At the HSEsol level, Cl on O's site next to Zn on Cu's site in Cu2O (Pn-3m) (in its lowest form at each charge) (remark: not checked against measurements) shows a defect relaxation volume for q = 0 of 5.2 Å³, a (dE_f/dε_∥)_min over orientations, (001) biaxial strain, tension positive, q = 0 of -17 meV/%, a max. slope of formation energy vs. (001) biaxial tensile strain across orientational variants of the defect, charge 0 of -8 meV/%, a strain derivative of the defect formation energy for uniaxial stress along [110] (tensile strain positive), charge state 0, minimum over defect orientations of -57 meV/% and a rate of change of the formation energy with uniaxial-stress tensile strain along [110], q = 0, highest value over orientations of 47 meV/%. At the DFT-r2SCAN level, a complex of S at a substitutional site and Sn at a substitutional site in Ge-I (in its lowest form at each charge) shows a relaxation volume in charge state +1 with the Fermi level at the valence band maximum of 16.5 Å³, a relaxation volume ΔV_rel of the +1 charge state, Fermi energy at the conduction band edge of 23.9 Å³, a strain derivative of the defect formation energy, dE_f/dε, for biaxial tension in the (001) plane, q = +1, EF at the VBM of -96 meV/%, a rate of change of the formation energy with uniaxial-stress tensile strain along [110], q = +1, Fermi energy at the valence band edge, lowest value over orientations of -61 meV/% and an upper limit over orientations of the formation energy vs. tensile strain slope, uniaxial stress along [110], charge +1, Fermi energy at the valence band edge of -33 meV/%. At the DD-r2SCAN level, an Ag dopant on a Ga site in cubic GaP (in its lowest form at each charge) (remark: not checked against measurements) shows a relaxation volume in charge state -2 with the Fermi level at the valence band maximum of 5.3 Å³, a relaxation volume ΔV_rel of the -2 charge state, Fermi energy at the conduction band edge of 11.0 Å³, a strain derivative of the defect formation energy, dE_f/dε, for biaxial tension in the (001) plane, q = -2, EF at the VBM of -34 meV/% and a ∂E_form/∂ε for [110] uniaxial loading with free lateral relaxation, tensile strain positive, charge -2, Fermi energy at the VBM of -17 meV/%. At the DFT-r2SCAN level, a vacancy of Te next to interstitial H in ZnTe (F-43m) (in its lowest form at each charge) (remark: not checked against measurements) shows a relaxation volume in charge state +1 with the Fermi level at the valence band maximum of -0.4 Å³, a relaxation volume ΔV_rel of the +1 charge state, Fermi energy at the conduction band edge of 15.8 Å³, a biaxial strain coefficient of the defect formation energy ((001) plane, tensile positive), lowest value over all orientations, charge state +1, Fermi energy at the valence-band edge of -25 meV/%, a largest (most positive) strain derivative of the formation energy among defect orientations, (001) biaxial tension, charge state +1, Fermi level at the valence band maximum of 52 meV/%, a rate of change of the formation energy with uniaxial-stress tensile strain along [110], q = +1, Fermi energy at the valence band edge, lowest value over orientations of -16 meV/% and an upper limit over orientations of the formation energy vs. tensile strain slope, uniaxial stress along [110], charge +1, Fermi energy at the valence band edge of 68 meV/%. At the DFT-PBEsol level, a complex of a C dopant on an O site and the O vacancy in θ-Al2O3 (C2/m, #12) (in the lowest form on its migration path) (remark: depends on the cell's size; not checked against measurements) shows a defect relaxation volume for q = 0 of 3.9 Å³. According to DFT-HSE06, a Cd dopant on a Ge site in tetragonal GeO2 (in its lowest form at each charge) (remark: not checked against measurements) has a defect relaxation volume for q = 0 of 10.0 Å³. At the DD-r2SCAN level, Pt on Zn's site in wurtzite ZnO (P63mc) (in its lowest form at each charge) (remark: the spin is unsure; not checked against measurements) shows a defect relaxation volume for q = 0 of 7.9 Å³, a slope of the defect formation energy versus biaxial strain in the (001) plane (tensile positive) for charge state 0 of -219 meV/%, a strain derivative of the defect formation energy for uniaxial stress along [100] (tensile strain positive), charge state 0, minimum over defect orientations of -114 meV/% and a rate of change of the formation energy with uniaxial-stress tensile strain along [100], q = 0, highest value over orientations of -33 meV/%. According to DFT-r2SCAN, a complex of a S dopant on a N site and a Sc dopant on an Al site in wurtzite AlN (in its lowest form at each charge) (remark: not checked against measurements) has a defect relaxation volume for q = 0 of 20.0 Å³, a slope of the defect formation energy versus biaxial strain in the (001) plane (tensile positive) for charge state 0 of -446 meV/%, a strain derivative of the defect formation energy for uniaxial stress along [100] (tensile strain positive), charge state 0, minimum over defect orientations of -177 meV/% and a rate of change of the formation energy with uniaxial-stress tensile strain along [100], q = 0, highest value over orientations of -151 meV/%. According to HSEsol, a complex of a Nb dopant on a Sn site and a Zn dopant on a Sn site in tetragonal rutile SnO2 (in its lowest form at each charge) (remark: not checked against measurements) has a relaxation volume in charge state +1 with the Fermi level at the valence band maximum of 0.6 Å³ and a relaxation volume ΔV_rel of the +1 charge state, Fermi energy at the conduction band edge of 9.2 Å³. At the DD-r2SCAN level, a complex of As at a substitutional site and Se at a substitutional site in diamond cubic Si (in its lowest form at each charge) shows a relaxation volume in charge state +1 with the Fermi level at the valence band maximum of 8.8 Å³, a relaxation volume ΔV_rel of the +1 charge state, Fermi energy at the conduction band edge of 6.1 Å³, a strain derivative of the defect formation energy, dE_f/dε, for biaxial tension in the (001) plane, q = +1, EF at the VBM of -69 meV/%, a rate of change of the formation energy with uniaxial-stress tensile strain along [110], q = +1, Fermi energy at the valence band edge, lowest value over orientations of -82 meV/% and an upper limit over orientations of the formation energy vs. tensile strain slope, uniaxial stress along [110], charge +1, Fermi energy at the valence band edge of 18 meV/%. At the DFT-HSE06 level, a complex of a Hf dopant on a Si site and a P dopant on a Si site in low quartz (SiO2) (in its lowest form at each charge) (remark: not checked against measurements) shows a relaxation volume in charge state +1 with the Fermi level at the valence band maximum of 12.8 Å³, a relaxation volume ΔV_rel of the +1 charge state, Fermi energy at the conduction band edge of 29.6 Å³, a strain derivative of the defect formation energy, dE_f/dε, for biaxial tension in the (001) plane, q = +1, EF at the VBM of -44 meV/%, a rate of change of the formation energy with uniaxial-stress tensile strain along [100], q = +1, Fermi energy at the valence band edge, lowest value over orientations of -55 meV/% and an upper limit over orientations of the formation energy vs. tensile strain slope, uniaxial stress along [100], charge +1, Fermi energy at the valence band edge of 43 meV/%. According to DFT-HSE06, a complex of a C-on-Si antisite defect and a Sc dopant on a Si site in 4H-SiC (in its lowest form at each charge) (remark: not checked against measurements) has a relaxation volume in charge state +1 with the Fermi level at the valence band maximum of -0.4 Å³, a relaxation volume ΔV_rel of the +1 charge state, Fermi energy at the conduction band edge of -0.1 Å³, a strain derivative of the defect formation energy, dE_f/dε, for biaxial tension in the (001) plane, q = +1, EF at the VBM of -66 meV/%, a rate of change of the formation energy with uniaxial-stress tensile strain along [100], q = +1, Fermi energy at the valence band edge, lowest value over orientations of -49 meV/% and an upper limit over orientations of the formation energy vs. tensile strain slope, uniaxial stress along [100], charge +1, Fermi energy at the valence band edge of 13 meV/%. According to DFT-r2SCAN, Mg on C's site next to Sn on C's site in C (Fd-3m) (in its lowest form at each charge) has a defect relaxation volume for q = 0 of 23.0 Å³, a slope of the defect formation energy versus biaxial strain in the (001) plane (tensile positive) for charge state 0 of -1153 meV/%, a strain derivative of the defect formation energy for uniaxial stress along [110] (tensile strain positive), charge state 0, minimum over defect orientations of -732 meV/% and a rate of change of the formation energy with uniaxial-stress tensile strain along [110], q = 0, highest value over orientations of -406 meV/%. At the DFT-r2SCAN level, Au on In's site in zinc-blende InP (F-43m) (in its lowest form at each charge) shows a relaxation volume in charge state -2 with the Fermi level at the valence band maximum of -6.7 Å³, a relaxation volume ΔV_rel of the -2 charge state, Fermi energy at the conduction band edge of -34.1 Å³, a strain derivative of the defect formation energy, dE_f/dε, for biaxial tension in the (001) plane, q = -2, EF at the VBM of 26 meV/% and a ∂E_form/∂ε for [110] uniaxial loading with free lateral relaxation, tensile strain positive, charge -2, Fermi energy at the VBM of 13 meV/%. At the DFT-HSE06 level, Al in an interstitial position in zincblende ZnS (F-43m, #216) (in the lowest form on its migration path) (remark: a rival form or path lies close; not checked against measurements) shows a relaxation volume in charge state +1 with the Fermi level at the valence band maximum of 19.9 Å³ and a relaxation volume ΔV_rel of the +1 charge state, Fermi energy at the conduction band edge of 30.0 Å³. According to DFT-HSE06, a complex of a Zr dopant on a Ga site and H in an interstitial position in beta-Ga2O3 (in its lowest form at each charge) (remark: not checked against measurements) has a defect relaxation volume for q = 0 of 12.2 Å³, a slope of the defect formation energy versus biaxial strain in the (001) plane (tensile positive) for charge state 0 of -238 meV/% and a strain coefficient of the formation energy for uniaxial stress along [100], tension positive, charge state q = 0 of -66 meV/%. According to DFT-HSE06, Ti on B's site next to a vacancy of B in BN (F-43m) (in the lowest form on its migration path) (remark: not checked against measurements) has a relaxation volume in charge state -2 with the Fermi level at the valence band maximum of 11.7 Å³ and a relaxation volume ΔV_rel of the -2 charge state, Fermi energy at the conduction band edge of 10.7 Å³. At the DFT-r2SCAN level, a complex of a P dopant on a Te site and the Te vacancy in cubic CdTe (in the lowest form on its migration path) (remark: not checked against measurements) shows a relaxation volume in charge state +1 with the Fermi level at the valence band maximum of 9.0 Å³ and a relaxation volume ΔV_rel of the +1 charge state, Fermi energy at the conduction band edge of 21.7 Å³. According to DFT-HSE06, Sn in an interstitial position in cubic Y2O3 (in the lowest form on its migration path) (remark: not checked against measurements) has a relaxation volume in charge state +4 with the Fermi level at the valence band maximum of 15.2 Å³ and a relaxation volume ΔV_rel of the +4 charge state, Fermi energy at the conduction band edge of 33.8 Å³. According to DFT-HSE06, a complex of a Be dopant on a Ga site and a Si dopant on a Ga site in hexagonal GaN (in its lowest form at each charge) (remark: not checked against measurements) has a defect relaxation volume for q = 0 of -12.5 Å³, a slope of the defect formation energy versus biaxial strain in the (001) plane (tensile positive) for charge state 0 of 255 meV/%, a strain derivative of the defect formation energy for uniaxial stress along [100] (tensile strain positive), charge state 0, minimum over defect orientations of 83 meV/% and a rate of change of the formation energy with uniaxial-stress tensile strain along [100], q = 0, highest value over orientations of 88 meV/%. At the DFT-r2SCAN level, a complex of a B dopant on a Si site and a Ti dopant on a Hf site in zircon-type HfSiO4 (in its lowest form at each charge) (remark: the pair may not be bound; not checked against measurements) shows a relaxation volume in charge state -2 with the Fermi level at the valence band maximum of -5.7 Å³ and a relaxation volume ΔV_rel of the -2 charge state, Fermi energy at the conduction band edge of -13.6 Å³. According to DFT-r2SCAN, O in an interstitial position in V2N (P-31m, #162) (another low site, O takes a site of N and pushes that atom out, O next to 6 V and 1 N, host N displaced off the lattice sites, 0.17 Å from the nearest ideal N site) (remark: rough, from a coarse k-mesh) has a defect relaxation volume of 4.5 Å³. According to DFT-HSE06, a complex of a N dopant on an O site and a Zr dopant on an In site in cubic In2O3 (in its lowest form at each charge) (remark: the pair may not be bound; not checked against measurements) has a relaxation volume in charge state +2 with the Fermi level at the valence band maximum of 4.3 Å³, a relaxation volume ΔV_rel of the +2 charge state, Fermi energy at the conduction band edge of 16.1 Å³, a biaxial strain coefficient of the defect formation energy ((001) plane, tensile positive), lowest value over all orientations, charge state +2, Fermi energy at the valence-band edge of -106 meV/%, a largest (most positive) strain derivative of the formation energy among defect orientations, (001) biaxial tension, charge state +2, Fermi level at the valence band maximum of 33 meV/%, a rate of change of the formation energy with uniaxial-stress tensile strain along [110], q = +2, Fermi energy at the valence band edge, lowest value over orientations of -48 meV/% and an upper limit over orientations of the formation energy vs. tensile strain slope, uniaxial stress along [110], charge +2, Fermi energy at the valence band edge of 36 meV/%. According to DFT-r2SCAN, Ge on Si's site next to a vacancy of N in beta-Si3N4 (P63/m) (in its lowest form at each charge) (remark: not checked against measurements) has a defect relaxation volume for q = 0 of 1.4 Å³. At the DFT-HSE06 level, a vacancy of Se next to a vacancy of Se in zinc-blende ZnSe (F-43m) (in its lowest form at each charge) (remark: not checked against measurements) shows a relaxation volume in charge state +2 with the Fermi level at the valence band maximum of 9.3 Å³, a relaxation volume ΔV_rel of the +2 charge state, Fermi energy at the conduction band edge of 32.4 Å³, a biaxial strain coefficient of the defect formation energy ((001) plane, tensile positive), lowest value over all orientations, charge state +2, Fermi energy at the valence-band edge of -70 meV/%, a largest (most positive) strain derivative of the formation energy among defect orientations, (001) biaxial tension, charge state +2, Fermi level at the valence band maximum of 10 meV/%, a rate of change of the formation energy with uniaxial-stress tensile strain along [110], q = +2, Fermi energy at the valence band edge, lowest value over orientations of -36 meV/% and an upper limit over orientations of the formation energy vs. tensile strain slope, uniaxial stress along [110], charge +2, Fermi energy at the valence band edge of 41 meV/%. According to DFT-r2SCAN, Si on B's site next to a vacancy of B in cubic BAs (F-43m) (in its lowest form at each charge) (remark: not checked against measurements) has a relaxation volume in charge state -1 with the Fermi level at the valence band maximum of 11.2 Å³, a relaxation volume ΔV_rel of the -1 charge state, Fermi energy at the conduction band edge of 12.3 Å³, a biaxial strain coefficient of the defect formation energy ((001) plane, tensile positive), lowest value over all orientations, charge state -1, Fermi energy at the valence-band edge of -165 meV/%, a largest (most positive) strain derivative of the formation energy among defect orientations, (001) biaxial tension, charge state -1, Fermi level at the valence band maximum of -123 meV/%, a rate of change of the formation energy with uniaxial-stress tensile strain along [110], q = -1, Fermi energy at the valence band edge, lowest value over orientations of -114 meV/% and an upper limit over orientations of the formation energy vs. tensile strain slope, uniaxial stress along [110], charge -1, Fermi energy at the valence band edge of -7 meV/%. At the DD-r2SCAN level, a Re dopant on a Si site in zincblende SiGe (an ordered alloy, in its lowest form at each charge) (remark: not checked against measurements) shows a relaxation volume in charge state -1 with the Fermi level at the valence band maximum of 2.9 Å³, a relaxation volume ΔV_rel of the -1 charge state, Fermi energy at the conduction band edge of 5.6 Å³, a strain derivative of the defect formation energy, dE_f/dε, for biaxial tension in the (001) plane, q = -1, EF at the VBM of -20 meV/% and a ∂E_form/∂ε for [110] uniaxial loading with free lateral relaxation, tensile strain positive, charge -1, Fermi energy at the VBM of -10 meV/%. According to RPBE, C bound to a monovacancy in Co (P63/mmc, #194) (ferromagnetic, C next to 5 Co) (remark: rough, from a coarse k-mesh) has a defect relaxation volume of 1.2 Å³. At the DD-r2SCAN level, a complex of a Mg dopant on a Zr site and a Nb dopant on a Zr site in baddeleyite (ZrO2) (in its lowest form at each charge) (remark: not checked against measurements) shows a relaxation volume in charge state -2 with the Fermi level at the valence band maximum of 0.5 Å³ and a relaxation volume ΔV_rel of the -2 charge state, Fermi energy at the conduction band edge of -0.1 Å³. At the DFT-r2SCAN level, a complex of a La dopant on a Zr site and a P dopant on a Si site in zircon (ZrSiO4) (in its lowest form at each charge) (remark: not checked against measurements) shows a defect relaxation volume for q = 0 of 15.6 Å³, a slope of the defect formation energy versus biaxial strain in the (001) plane (tensile positive) for charge state 0 of -334 meV/%, a strain derivative of the defect formation energy for uniaxial stress along [100] (tensile strain positive), charge state 0, minimum over defect orientations of -161 meV/% and a rate of change of the formation energy with uniaxial-stress tensile strain along [100], q = 0, highest value over orientations of -158 meV/%. At the HSEsol level, a complex of a F dopant on an O site and an Y dopant on a Hf site in monoclinic HfO2 (in its lowest form at each charge) (remark: not checked against measurements) shows a relaxation volume in charge state +1 with the Fermi level at the valence band maximum of 4.9 Å³ and a relaxation volume ΔV_rel of the +1 charge state, Fermi energy at the conduction band edge of 6.7 Å³. According to DD-r2SCAN, Si on Hf's site next to W on Hf's site in HfZrO4 (Pc) (an ordered alloy, in its lowest form at each charge) (remark: not checked against measurements) has a relaxation volume in charge state +2 with the Fermi level at the valence band maximum of -5.0 Å³, a relaxation volume ΔV_rel of the +2 charge state, Fermi energy at the conduction band edge of -0.7 Å³, a strain derivative of the defect formation energy, dE_f/dε, for biaxial tension in the (001) plane, q = +2, EF at the VBM of -28 meV/% and a ∂E_form/∂ε for [100] uniaxial loading with free lateral relaxation, tensile strain positive, charge +2, Fermi energy at the VBM of -113 meV/%.